zirconium(III) nitride (Fm-3m), ruthenium atoms randomly occupying zirconium lattice sites, 24% of Zr sites, equivalent to 12.0 per 100 total lattice sites by PBEsol → typical distance from Ru to the nearest Ru 3.26 Å, typical distance from Ru to the nearest Zr 2.90 Å, typical distance from Ru to the nearest N 2.10 Å, typical distance from Zr to the nearest Zr 3.11 Å, typical distance from Zr to the nearest N 2.19 Å, typical distance from N to the nearest N 3.00 Å
nickel monosilicide (Pnma), ruthenium atoms randomly occupying nickel lattice sites, 24% of Ni sites, equivalent to 12.0 per 100 total lattice sites by PBEsol (remark: a cell changed shape, which a film might not allow) → typical distance from Ru to the nearest Ru 2.88 Å, typical distance from Ru to the nearest Ni 2.76 Å, typical distance from Ru to the nearest Si 2.33 Å, typical distance from Ni to the nearest Ni 2.70 Å, typical distance from Ni to the nearest Si 2.29 Å, typical distance from Si to the nearest Si 2.61 Å